Relaxed structures from a DFT study of the step B-O-H* + Hf(NMe2)4 → B-O-Hf(NMe2)3* + HNMe2 (earlier: BCl3 binds at O-H and loses Cl as HCl, then H2O replaces the grafted group's Cl with OH, releasing HCl (twice)) on α-cristobalite SiO2(101) with 4.9 single silanols per nm²

They can include metastable forms, forms that only their symmetry keeps from distorting, and reference structures, such as a clean host or a free molecule. Many lattices were held, and may come from another functional. Learned potentials proposed many of the starting structures, and made any amorphous part.

A slab (1 B, 6 C, 34 H, 1 Hf, 3 N, 66 O and 32 Si atoms), relaxed in r2SCAN+rVV10 with the first 40 atoms held:
143
Lattice="12.8567 0 0 -2.0524 12.6918 0 0 0 24" pbc="T T F"
H 7.08 2.814 4.75
H 3.353 5.987 4.75
H -0.375 9.16 4.75
H 8.755 12.333 4.75
H 1.73 0.184 5.224
H 10.859 3.357 5.224
H 7.132 6.53 5.224
H 3.405 9.703 5.224
O 5.86 1.102 6.082
Si 6.589 2.542 6.105
O 2.133 4.275 6.082
Si 2.862 5.715 6.105
O 11.262 7.448 6.082
Si -0.866 8.888 6.105
O 7.535 10.621 6.082
Si 8.264 12.061 6.105
O 9.266 0.518 6.524
O 5.539 3.691 6.524
O 1.812 6.864 6.524
O 10.942 10.037 6.524
Si 2.254 0.294 6.593
O 0 2.816 6.648
Si 11.383 3.467 6.593
O 9.129 5.989 6.648
Si 7.656 6.64 6.593
O 5.402 9.162 6.648
Si 3.929 9.813 6.593
O 1.675 12.335 6.648
O 2.383 1.84 7.04
O 11.512 5.013 7.04
O 7.785 8.186 7.04
O 4.058 11.358 7.04
Si 5.232 0.017 7.095
Si 1.505 3.19 7.095
Si 10.634 6.363 7.095
Si 6.907 9.536 7.095
O 7.806 2.577 7.164
O 4.078 5.75 7.164
O 0.351 8.923 7.164
O 9.48 12.096 7.164
Si 9.112 1.724 7.596
O 10.409 2.682 7.613
Si 5.378 4.894 7.607
O 6.68 5.849 7.616
Si 1.646 8.062 7.602
O 2.954 9.014 7.62
Si 10.774 11.237 7.601
O -0.772 12.184 7.619
O 5.261 0.614 8.601
O 1.556 3.834 8.57
O 10.685 7.024 8.562
O 6.913 10.141 8.593
O 8.959 1.156 9.095
O 5.189 4.344 9.118
O 1.412 7.464 9.086
O 10.503 10.671 9.088
O 9.177 5.364 9.915
O 0.173 2.095 9.961
Si 0.91 3.536 10.011
Si 9.994 6.759 9.986
O 1.779 11.628 10.031
Si 4.629 0.35 10.066
O 5.46 8.538 10.098
Si 6.284 9.941 10.064
O -0.156 4.706 10.346
O 8.987 7.967 10.328
O 3.617 1.561 10.42
O 5.32 11.184 10.407
Si 9.461 1.418 10.613
Si 1.889 7.636 10.621
Si 11.046 10.827 10.604
Si 5.672 4.527 10.655
O -0.349 10.154 10.686
O 3.369 7.017 10.806
O 10.919 0.785 10.88
O 7.157 3.937 10.873
O 9.585 2.992 10.959
O 2.016 9.19 11.028
O -1.645 12.376 11.028
Si 12.482 1.093 11.121
O 2.069 3.572 11.135
Si 8.703 4.335 11.08
O 5.759 6.094 11.08
O 11.144 6.717 11.123
Si 4.879 7.446 11.137
Si 1.159 10.556 11.077
O 5.771 0.341 11.213
O 7.458 9.925 11.173
Si 3.379 2.705 11.547
Si -0.408 5.832 11.481
Si 8.771 9.05 11.515
O 8.382 0.709 11.565
O 4.655 3.706 11.605
O 0.865 6.827 11.581
O 10.041 10.048 11.604
Si 5.139 12.316 11.565
O 8.932 5.053 12.532
O -0.125 1.802 12.57
O 1.183 11.214 12.553
O 4.916 8.09 12.659
H 0.785 1.761 12.904
H 9.837 4.992 12.876
O -0.781 5.098 12.889
H 8.697 7.335 12.942
O 8.482 8.277 12.916
O 3 2.062 12.983
H -0.444 4.201 13.017
H 2.601 5.369 13.143
H 5.785 8.238 13.074
O 5.16 11.701 13.051
H 4.43 11.093 13.288
H 3.5 1.319 13.371
H 4.263 5.825 13.544
B 2.153 11.271 13.522
O 3.032 10.273 13.747
C 3.266 5.676 13.964
O 2.176 12.472 14.211
H 0.751 6.27 14.536
N 2.779 6.868 14.633
H 3.331 4.829 14.665
Hf 3.737 8.654 14.797
H 2.886 12.501 14.86
H 7.406 7.268 15.075
H 7.363 9.775 15.105
H 5.874 6.393 15.298
C 1.501 6.594 15.269
N 5.693 8.489 15.334
H 5.842 10.588 15.491
C 6.442 7.277 15.605
C 6.436 9.688 15.688
H 1.151 9.935 15.691
H 1.116 7.479 15.779
H 1.596 5.793 16.02
N 2.986 9.344 16.558
H 6.661 7.174 16.679
C 1.659 9.915 16.662
H 6.706 9.693 16.756
H 1.685 10.948 17.044
H 1.018 9.335 17.347
H 4.621 8.847 17.774
C 3.623 9.28 17.857
H 3.717 10.279 18.312
H 3.042 8.661 18.559

A slab (1 B, 6 C, 34 H, 1 Hf, 3 N, 66 O and 32 Si atoms), relaxed in rev-vdW-DF2 with the first 40 atoms held:
143
Lattice="12.8567 0 0 -2.0524 12.6918 0 0 0 24" pbc="T T F"
H 7.08 2.814 4.75
H 3.353 5.987 4.75
H -0.375 9.16 4.75
H 8.755 12.333 4.75
H 1.73 0.184 5.224
H 10.859 3.357 5.224
H 7.132 6.53 5.224
H 3.405 9.703 5.224
O 5.86 1.102 6.082
Si 6.589 2.542 6.105
O 2.133 4.275 6.082
Si 2.862 5.715 6.105
O 11.262 7.448 6.082
Si -0.866 8.888 6.105
O 7.535 10.621 6.082
Si 8.264 12.061 6.105
O 9.266 0.518 6.524
O 5.539 3.691 6.524
O 1.812 6.864 6.524
O 10.942 10.037 6.524
Si 2.254 0.294 6.593
O 0 2.816 6.648
Si 11.383 3.467 6.593
O 9.129 5.989 6.648
Si 7.656 6.64 6.593
O 5.402 9.162 6.648
Si 3.929 9.813 6.593
O 1.675 12.335 6.648
O 2.383 1.84 7.04
O 11.512 5.013 7.04
O 7.785 8.186 7.04
O 4.058 11.358 7.04
Si 5.232 0.017 7.095
Si 1.505 3.19 7.095
Si 10.634 6.363 7.095
Si 6.907 9.536 7.095
O 7.806 2.577 7.164
O 4.078 5.75 7.164
O 0.351 8.923 7.164
O 9.48 12.096 7.164
Si 9.113 1.719 7.618
O 10.42 2.683 7.645
Si 5.379 4.889 7.63
O 6.69 5.85 7.648
Si 1.647 8.057 7.624
Si 10.774 11.232 7.623
O 2.963 9.015 7.652
O -0.762 12.185 7.65
O 5.262 0.624 8.614
O 1.559 3.846 8.58
O 10.69 7.033 8.573
O 6.913 10.151 8.605
O 8.946 1.141 9.126
O 5.178 4.327 9.149
O 1.401 7.446 9.115
O 10.487 10.658 9.118
O 9.179 5.349 9.937
O 0.18 2.076 9.978
Si 0.902 3.54 10.028
Si 9.987 6.764 10.004
Si 4.619 0.354 10.086
O 5.46 8.524 10.12
Si 6.274 9.947 10.084
O 1.783 11.611 10.051
O 8.955 7.971 10.335
O 3.579 1.559 10.437
O -0.192 4.704 10.357
O 5.285 11.189 10.422
Si 11.054 10.799 10.641
Si 9.473 1.396 10.651
Si 5.683 4.504 10.694
Si 1.901 7.608 10.658
O -0.339 10.095 10.701
O 3.384 6.962 10.836
O 10.933 0.73 10.908
O 7.172 3.883 10.904
O 9.634 2.978 11.006
Si 8.719 4.317 11.122
O 5.804 6.078 11.129
O 2.059 9.171 11.075
Si 1.168 10.531 11.111
O -1.6 12.355 11.077
Si 12.499 1.073 11.16
O 2.06 3.605 11.171
O 11.136 6.746 11.163
Si 4.895 7.428 11.183
O 7.45 9.957 11.211
O 5.756 0.371 11.258
Si -0.426 5.825 11.519
O 8.388 0.701 11.625
Si 3.359 2.702 11.587
O 0.872 6.806 11.64
Si 8.751 9.042 11.552
Si 5.122 12.314 11.609
O 4.66 3.688 11.665
O 10.048 10.026 11.664
O -0.119 1.804 12.615
O 8.938 5.049 12.583
O 1.164 11.201 12.595
O 4.915 8.079 12.715
H 0.805 1.77 12.949
H 9.855 4.99 12.929
O -0.821 5.072 12.93
O 8.427 8.247 12.949
O 2.945 2.054 13.028
H -0.497 4.155 13.036
H 8.656 7.296 12.968
H 5.793 8.211 13.141
O 5.136 11.682 13.101
H 2.619 5.351 13.259
H 4.387 11.08 13.345
H 3.444 1.303 13.432
B 2.106 11.261 13.602
H 4.284 5.837 13.681
O 2.995 10.27 13.857
C 3.278 5.663 14.095
O 2.09 12.472 14.294
H 0.739 6.192 14.684
H 3.354 4.803 14.793
N 2.763 6.842 14.778
Hf 3.711 8.644 14.918
H 2.782 12.513 14.977
H 7.362 7.179 15.218
H 7.393 9.693 15.151
C 1.491 6.535 15.42
N 5.676 8.464 15.444
H 5.801 6.353 15.516
H 5.884 10.577 15.481
C 6.452 9.665 15.735
C 6.4 7.243 15.766
H 1.103 9.877 15.826
H 1.082 7.415 15.938
H 1.61 5.727 16.174
N 2.964 9.325 16.691
H 6.64 7.192 16.85
H 6.72 9.722 16.812
C 1.619 9.865 16.802
H 1.624 10.907 17.19
H 0.991 9.266 17.495
H 4.63 8.865 17.899
C 3.613 9.272 17.989
H 3.683 10.28 18.452
H 3.049 8.63 18.699

A slab (1 B, 6 C, 34 H, 1 Hf, 3 N, 66 O and 32 Si atoms), relaxed in PBEsol with the first 40 atoms held:
143
Lattice="12.8567 0 0 -2.0524 12.6918 0 0 0 24" pbc="T T F"
H 7.08 2.814 4.75
H 3.353 5.987 4.75
H -0.375 9.16 4.75
H 8.755 12.333 4.75
H 1.73 0.184 5.224
H 10.859 3.357 5.224
H 7.132 6.53 5.224
H 3.405 9.703 5.224
O 5.86 1.102 6.082
Si 6.589 2.542 6.105
O 2.133 4.275 6.082
Si 2.862 5.715 6.105
O 11.262 7.448 6.082
Si -0.866 8.888 6.105
O 7.535 10.621 6.082
Si 8.264 12.061 6.105
O 9.266 0.518 6.524
O 5.539 3.691 6.524
O 1.812 6.864 6.524
O 10.942 10.037 6.524
Si 2.254 0.294 6.593
O 0 2.816 6.648
Si 11.383 3.467 6.593
O 9.129 5.989 6.648
Si 7.656 6.64 6.593
O 5.402 9.162 6.648
Si 3.929 9.813 6.593
O 1.675 12.335 6.648
O 2.383 1.84 7.04
O 11.512 5.013 7.04
O 7.785 8.186 7.04
O 4.058 11.358 7.04
Si 5.232 0.017 7.095
Si 1.505 3.19 7.095
Si 10.634 6.363 7.095
Si 6.907 9.536 7.095
O 7.806 2.577 7.164
O 4.078 5.75 7.164
O 0.351 8.923 7.164
O 9.48 12.096 7.164
Si 9.115 1.723 7.613
O 10.419 2.683 7.634
Si 5.38 4.892 7.63
O 6.69 5.847 7.634
Si 1.645 8.06 7.616
O 2.959 9.014 7.64
Si 10.776 11.236 7.614
O -0.763 12.184 7.639
O 5.259 0.603 8.619
O 1.565 3.843 8.575
O 10.709 7.019 8.572
O 6.912 10.115 8.619
O 8.969 1.172 9.132
O 1.363 7.475 9.105
O 10.497 10.685 9.116
O 5.201 4.357 9.16
O 9.192 5.339 9.925
O 0.223 2.049 9.959
Si 0.926 3.515 10.021
Si 10.019 6.737 10
Si 4.653 0.324 10.1
Si 6.3 9.893 10.11
O 1.836 11.576 10.086
O 5.467 8.501 10.154
O 9.002 7.95 10.333
O -0.179 4.655 10.367
O 3.609 1.513 10.474
O 5.35 11.161 10.464
Si 1.904 7.583 10.634
Si 11.063 10.818 10.635
Si 9.485 1.426 10.657
Si 5.667 4.542 10.717
O 3.38 6.94 10.719
O -0.331 10.123 10.685
O 10.952 0.795 10.933
O 7.163 3.946 10.949
O 9.6 2.998 11.047
O 2.089 3.584 11.15
Si 8.714 4.352 11.135
O 2.028 9.131 11.12
Si 1.176 10.507 11.12
O -1.616 12.359 11.108
O 5.806 0.349 11.25
Si 12.524 1.096 11.166
O 5.745 6.087 11.207
O 11.166 6.707 11.152
Si 4.84 7.454 11.25
O 7.489 9.901 11.226
Si -0.4 5.787 11.513
Si 8.806 9.013 11.546
O 8.43 0.689 11.629
Si 3.376 2.683 11.586
O 0.896 6.76 11.623
Si 5.169 12.305 11.612
O 4.67 3.665 11.663
O 10.074 10.025 11.654
O -0.056 1.852 12.599
O 8.984 5.117 12.572
O 1.14 11.177 12.605
O 4.784 8.106 12.711
H 0.89 1.848 12.884
O -0.795 5.047 12.928
H 9.923 5.059 12.867
H 8.703 7.226 12.88
O 2.922 2.065 13.028
H -0.515 4.11 12.994
O 8.588 8.2 12.954
O 5.15 11.723 13.129
H 3.376 1.287 13.444
H 4.309 11.259 13.389
H 2.457 5.447 13.62
B 2.04 11.313 13.622
H 4.208 5.762 13.766
H 6.745 8.511 13.926
O 3.009 10.403 13.904
C 3.253 5.782 14.318
O 1.926 12.511 14.319
Hf 4.043 8.77 14.505
N 2.974 7.101 14.847
H 0.87 6.844 14.903
N 6.321 8.636 14.862
H 6.691 10.717 14.861
H 2.568 12.571 15.049
H 3.313 5.029 15.133
H 6.229 6.537 15.128
H 8.039 9.714 15.5
C 6.939 9.827 15.463
C 1.716 7.128 15.564
C 6.639 7.427 15.635
H 7.734 7.301 15.737
H 1.519 8.135 15.972
H 4.156 11.456 16.037
H 1.721 6.413 16.416
N 3.928 9.404 16.497
H 6.549 9.96 16.483
H 6.192 7.506 16.639
C 4.004 10.787 16.905
H 3.775 7.496 17.376
H 3.083 11.111 17.442
H 4.852 10.982 17.602
C 3.873 8.557 17.665
H 4.781 8.658 18.307
H 3.007 8.813 18.317
